Computed values

Within r2SCAN-D4//ωB97X-D3(BJ), electron-impact ion-pair formation from gas-phase RhBr4 giving RhBr3⁺ and Br⁻ (remark: not checked against measurements; a ground state's spin is unsure) is found to have a thermochemical onset at 0 K of 7.63 eV.
Within B2GP-PLYP-D3(BJ)//ωB97X-D3(BJ), the gas-phase dissociative electron attachment e⁻ + AuMe(N2) → AuMe⁻ + N2 (remark: not checked against measurements) is found to have a thermochemical onset at 0 K of 0.08 eV.
the gas-phase dissociative electron attachment e⁻ + PbI3 → PbI2 + I⁻ was studied in B2GP-PLYP-D3(BJ)//ωB97X-D3(BJ) (remark: not checked against measurements), where its thermochemical onset at 0 K equals -2.26 eV.
the gas-phase dissociative ionization e⁻ + AuCl(NH3) → Au(NH3)⁺ + Cl + 2 e⁻ was studied in r2SCAN-D4//ωB97X-D3(BJ) (remark: not checked against measurements), where its thermochemical onset at 0 K equals 11.40 eV.
Within B2GP-PLYP-D3(BJ)//ωB97X-D3(BJ), e + W(CO)4(PH3) → CO + W(CO)3(PH3)+ + 2e (dissociative ionization, gas phase) (remark: not checked against measurements) is found to have a thermochemical onset at 0 K of 9.70 eV.
Within CCSD(T)//ωB97X-D3(BJ), the gas-phase dissociative electron attachment e⁻ + AlEtCl → AlCl + C2H5⁻ (remark: not checked against measurements) is found to have a thermochemical onset at 0 K of 1.43 eV.
dissociative electron capture by gaseous RuF3Cl to give RuF2Cl⁻ and atomic fluorine was studied in r2SCAN-D4//ωB97X-D3(BJ) (remark: not checked against measurements; a ground state's spin is unsure), where its thermochemical onset at 0 K equals 0.82 eV.
Within ωB97M-V//ωB97X-D3(BJ), the gas-phase electron-impact dissociative ionization e + CH2OH → HCHO⁺ + H + 2e (parent molecule: hydroxymethyl radical) (remark: not checked against measurements) is found to have a thermochemical onset at 0 K of 11.99 eV.
Within ωB97M-V//ωB97X-D3(BJ), the gas-phase ion-pair formation e⁻ + HfCl2(OMe) → HfCl2⁻ + OCH3⁺ (rearranged) + e⁻ (remark: not checked against measurements) is found to have a thermochemical onset at 0 K of 11.00 eV.
Within PBE0-D3(BJ)//ωB97X-D3(BJ), the gas-phase dissociative electron attachment e⁻ + MoO2Cl2(NHMe2) → MoO2Cl2⁻ + HNMe2 (remark: not checked against measurements) is found to have a thermochemical onset at 0 K of -1.68 eV.
Within B2GP-PLYP-D3(BJ)//ωB97X-D3(BJ), the gas-phase electron-impact dissociative ionization e + NHF → NF⁺ + H + 2e (remark: not checked against measurements) is found to have a thermochemical onset at 0 K of 15.37 eV.
Within PBE0-D3(BJ)//ωB97X-D3(BJ), dissociative electron capture by gaseous C2HF5 to give CHF2CF2⁻ and atomic fluorine (parent molecule: pentafluoroethane) (remark: not checked against measurements) is found to have a thermochemical onset at 0 K of 3.85 eV.